Calculated properties

Formula  Symmetry  System  measured  Theory  Remark  Result
Ga1 Ir3 Ti2  P4/mmm  -  -  r2SCAN+SOC  -  density of states within about 0.2 eV of the Fermi level 0.941 states/eV per atom
Au1 Hf2 Mo1  Fm-3m  -  -  LDA  -  density of states within about 0.2 eV of the Fermi level 0.733 states/eV per atom; mean Fermi velocity 4.461 10⁵ m/s
C1 Ga1 Hf1 Mo1  P-3m1  -  -  optB88-vdW  -  density of states within about 0.2 eV of the Fermi level 0.325 states/eV per atom
Ba1 Bi1 Ca1 Ge1  Pmmm  -  -  r2SCAN  -  density of states within about 0.2 eV of the Fermi level 0.467 states/eV per atom; mean Fermi velocity 7.825 10⁵ m/s
Cr1 Mo3 V4  Fmmm  -  -  rev-vdW-DF2  -  density of states within about 0.2 eV of the Fermi level 0.930 states/eV per atom
Y2LuAlO  P4/mmm  at 15 GPa  -  PBEsol  -  density of states within about 0.2 eV of the Fermi level 0.461 states/eV per atom
Al1 Ta1  Cmmm  -  -  r2SCAN+rVV10  -  density of states within about 0.2 eV of the Fermi level 0.354 states/eV per atom; mean Fermi velocity 6.120 10⁵ m/s
Al1 As1 C2 Zr4  P-6m2  at the lattice parameters of Zr4SnC2As  -  r2SCAN  -  density of states within about 0.2 eV of the Fermi level 0.436 states/eV per atom
Si1 Zn2  Fm-3m  under biaxial strain of +1% in the (001) plane  -  LDA  -  density of states within about 0.2 eV of the Fermi level 0.218 states/eV per atom; mean Fermi velocity 10.21 10⁵ m/s; energy relative to the unstrained cell 1.223 meV/atom; mean in-plane stress, positive in tension 0.976 GPa
Ag1 Pd2 Sc1  P4/mmm  at the lattice parameters of ScPd2Cu  -  MS2  -  density of states within about 0.2 eV of the Fermi level 0.160 states/eV per atom; mean Fermi velocity 4.220 10⁵ m/s
Co1 Cu5  P4/mmm  -  -  r2SCAN  -  density of states within about 0.2 eV of the Fermi level 0.391 states/eV per atom; spin polarisation near the Fermi level -32.76 %; largest spin moment on one atom 1.946 μB
Ag2 In1 Ti1  Fm-3m  -  -  LDA+SOC  -  density of states within about 0.2 eV of the Fermi level 0.615 states/eV per atom; mean Fermi velocity 3.643 10⁵ m/s
Co1 Nb3  Pm-3n  at the lattice parameters of Nb3Rh  -  PBEsol  -  density of states within about 0.2 eV of the Fermi level 0.910 states/eV per atom; largest spin moment on one atom 0.000 μB
Ir2 Rh1 Sc1  P4/mmm  -  -  optB88-vdW  -  density of states within about 0.2 eV of the Fermi level 0.989 states/eV per atom; mean Fermi velocity 4.057 10⁵ m/s; shear modulus (Hill average) 109.7 GPa; Young's modulus (Hill average) 283.5 GPa; elastic constant C11 324.3 GPa; elastic constant C12 180.6 GPa
CuAl2-type FeGe2  -  P = 9 GPa  FeGe2 (I4/mcm) at ambient pressure: ordered moment = 1 μB (for Fe, 4.2 K, approximate)  HSE06  -  density of states within about 0.2 eV of the Fermi level 0.212 states/eV per atom; spin polarisation near the Fermi level 46.79 %; largest spin moment on one atom 2.472 μB
La1 S3 Zn2  P-3m1  -  -  r2SCAN+SOC  -  density of states within about 0.2 eV of the Fermi level 0.325 states/eV per atom
Al1 As2 Ga3 N2  P3m1  P = 4 GPa  -  r2SCAN+D3(BJ)  -  density of states within about 0.2 eV of the Fermi level 0.064 states/eV per atom
Zr2CuGe  P4/mmm  on the lattice of Ti2CuGe  -  PBEsol  -  density of states within about 0.2 eV of the Fermi level 0.672 states/eV per atom
Cr1 Ti4  I4/m  under biaxial strain of -1.5% in the (001) plane  -  PBEsol  -  density of states within about 0.2 eV of the Fermi level 1.413 states/eV per atom; energy relative to the unstrained cell 4.800 meV/atom; mean in-plane stress, positive in tension -3.347 GPa
Au1 Cu1  Pm-3m  -  -  LDA  -  density of states within about 0.2 eV of the Fermi level 0.290 states/eV per atom; mean Fermi velocity 12.41 10⁵ m/s
Ba2 O6 Sb1 Zn1  Fm-3m  at the lattice parameters of Ba2MgSbO6  -  HSE06  -  density of states within about 0.2 eV of the Fermi level 0.844 states/eV per atom
Cu1 Ni1 Sr2  R3m  -  -  r2SCAN  -  density of states within about 0.2 eV of the Fermi level 0.743 states/eV per atom; Drude plasma energy (mean over directions) 3.990 eV; Drude plasma energy (in the basal plane) 4.090 eV; resistivity times mean free path, ρλ (mean over directions) 15.91 10⁻¹⁶ Ω m²; resistivity times mean free path, ρλ (in the basal plane) 14.35 10⁻¹⁶ Ω m²
Nb4 S1 Se3  P-6m2  P = 5 GPa  -  v2-sregTM  doubtful: the average over energy may be far from the value at the Fermi level itself, and can even change the other way  density of states within about 0.2 eV of the Fermi level 0.512 states/eV per atom
Co5 Pd1  P-3m1  P = 15 GPa  -  PBEsol+SOC  -  density of states within about 0.2 eV of the Fermi level 1.072 states/eV per atom; largest spin moment on one atom 1.691 μB; largest orbital moment on one atom, in size 0.080 μB
P1 Se1 Zn1  Pmn2_1  -  -  r2SCAN  -  density of states within about 0.2 eV of the Fermi level 0.355 states/eV per atom; Drude plasma energy (mean over directions) 4.713 eV; resistivity times mean free path, ρλ (mean over directions) 15.89 10⁻¹⁶ Ω m²
Co1 Fe1 Pd4 Ta2  Cmmm  -  -  LDA  -  density of states within about 0.2 eV of the Fermi level 0.860 states/eV per atom; spin polarisation near the Fermi level -56.72 %; largest spin moment on one atom 2.052 μB
B2 Rh2 Y1  Fddd  -  -  HSE06  -  density of states within about 0.2 eV of the Fermi level 0.320 states/eV per atom
HfZr4  Immm  -  -  HSE06  doubtful: the cells may differ in a second way, such as a distortion that only some of them made, so their differences needn't come from the stated change  density of states within about 0.2 eV of the Fermi level 0.595 states/eV per atom
MoPt2-type VPt2  Immm  under biaxial strain of -2.25% in the (010) plane  -  WC  -  density of states within about 0.2 eV of the Fermi level 0.652 states/eV per atom; mean Fermi velocity 4.981 10⁵ m/s
Y2AsBi  P4/nmm  -  -  r2SCAN+SOC  -  density of states within about 0.2 eV of the Fermi level 0.198 states/eV per atom
ZrMoN  Pmn21  on the lattice of TiMoN  -  HISS  -  density of states within about 0.2 eV of the Fermi level 0.369 states/eV per atom
Mg3SnS4  P4/mmm  -  -  PBEsol  -  density of states within about 0.2 eV of the Fermi level 0.023 states/eV per atom; shear modulus (Hill average) 42.77 GPa; Young's modulus (Hill average) 106.8 GPa; elastic constant C11 123.9 GPa; elastic constant C12 55.59 GPa; elastic constant C13 31.66 GPa